Calculated properties

Q: What does r2SCAN+rVV10 give for C38H30N2O2 [P-1, No. 2]?
A: The average C Bader charge is 0.01 e, the average H Bader charge is 0.10 e, the average O Bader charge is -1.15 e and the average N Bader charge is -0.55 e.

Q: What does r2SCAN+U give for Ba3Cu2RuO9 [C2/m]?
A: The average Ba Bader charge is 1.61 e, the average Cu Bader charge is 1.28 e, the average Ru Bader charge is 2.29 e and the average O Bader charge is -1.08 e.

Task: estimate the DFT (r2SCAN) result for GaPt2BaGe [P4/nmm, No. 129].
Answer: average Ba Bader charge 1.31 e, average Pt Bader charge -1.04 e, average Ga Bader charge 0.48 e and average Ge Bader charge 0.30 e

Q: What does r2SCAN+rVV10 give for Zn2LiCsBr6 [C2/c, No. 15]?
A: The average Cs Bader charge is 0.87 e, the average Li Bader charge is 0.90 e, the average Zn Bader charge is 1.03 e and the average Br Bader charge is -0.64 e.

Q: What does DFT (r2SCAN) give for PtFe5 [Cmmm, No. 65]?
A: The average Fe Bader charge is 0.22 e and the average Pt Bader charge is -1.11 e.

Q: What does r2SCAN+U+rVV10 give for OsCuCl6 [C2/m, No. 12]?
A: The average Cu Bader charge is 1.00 e, the average Os Bader charge is 1.50 e and the average Cl Bader charge is -0.42 e.

Task: estimate the DFT (r2SCAN) result for MnCuTlTeSe2 [P2_1/m, No. 11].
Answer: average Tl Bader charge 0.56 e, average Cu Bader charge 0.36 e, average Mn Bader charge 1.09 e, average Te Bader charge -0.52 e and average Se Bader charge -0.74 e

Task: estimate the DFT (r2SCAN) result for PtNa2H8 [C2/m, No. 12].
Answer: average Na Bader charge 0.88 e, average Pt Bader charge -0.01 e and average H Bader charge -0.22 e

Q: What does DFT (r2SCAN) give for Co2La8N [C2/m, No. 12]?
A: The average La Bader charge is 0.62 e, the average Co Bader charge is -1.59 e and the average N Bader charge is -1.82 e.

Task: estimate the DFT (r2SCAN) result for Ti2CrAl [P4/mmm].
Answer: average Ti Bader charge 0.95 e, average Cr Bader charge -1.02 e and average Al Bader charge -0.87 e

Q: What does DFT (r2SCAN) give for Co3FeSi4 [R3, No. 146]?
A: The average Fe Bader charge is -0.31 e, the average Co Bader charge is -0.45 e and the average Si Bader charge is 0.42 e.

Q: What does DFT (r2SCAN) give for L12 Tl3Y?
A: The average Y Bader charge is 1.56 e and the average Tl Bader charge is -0.52 e.

Task: estimate the r2SCAN+U result for Ni3O5B [Pbam, No. 55].
Answer: average Ni Bader charge 1.40 e, average B Bader charge 2.41 e and average O Bader charge -1.32 e

Task: estimate the DFT (r2SCAN) result for Al3Ba2O6F [P-1, No. 2].
Answer: average Ba Bader charge 1.65 e, average Al Bader charge 2.56 e, average O Bader charge -1.69 e and average F Bader charge -0.85 e

Task: estimate the DFT (r2SCAN) result for WTa [Cmme, No. 67].
Answer: average Ta Bader charge 0.24 e and average W Bader charge -0.24 e

Task: estimate the DFT (r2SCAN) result for Pd2TiGe [I4/mmm].
Answer: average Pd Bader charge -0.56 e, average Ti Bader charge 1.48 e and average Ge Bader charge -0.35 e

Q: What does DFT (r2SCAN) give for Ca4GeSb [P4/mmm, No. 123]?
A: The average Ca Bader charge is 1.32 e, the average Ge Bader charge is -2.89 e and the average Sb Bader charge is -2.38 e.

Task: estimate the DFT (r2SCAN) result for GaNiS2 [R3m, No. 160].
Answer: average Ni Bader charge 0.47 e, average Ga Bader charge 1.20 e and average S Bader charge -0.83 e

Q: What does DFT (r2SCAN) give for FrBO2 [R-3c, No. 167]?
A: The average Fr Bader charge is 0.89 e, the average B Bader charge is 2.40 e and the average O Bader charge is -1.64 e.

Q: What does DFT (r2SCAN) give for InMnRh2 [Fm-3m, No. 225]?
A: The average Rh Bader charge is -0.74 e, the average Mn Bader charge is 0.85 e and the average In Bader charge is 0.64 e.

Q: What does r2SCAN+rVV10 give for K11In6Bi9 [P-1]?
A: The average K Bader charge is 0.75 e, the average In Bader charge is 0.15 e and the average Bi Bader charge is -1.02 e.

Task: estimate the DFT (r2SCAN) result for Rb2Cu3InF12 [C2/m].
Answer: average Rb Bader charge 0.94 e, average Cu Bader charge 1.56 e, average In Bader charge 2.19 e and average F Bader charge -0.73 e

Task: estimate the DFT (r2SCAN) result for Rh5Nb4Ti [P4/mmm, No. 123].
Answer: average Ti Bader charge 1.46 e, average Nb Bader charge 1.03 e and average Rh Bader charge -1.12 e

Task: estimate the DFT (r2SCAN) result for La3YPd12 [P4/mmm].
Answer: average La Bader charge 1.47 e, average Y Bader charge 1.74 e and average Pd Bader charge -0.51 e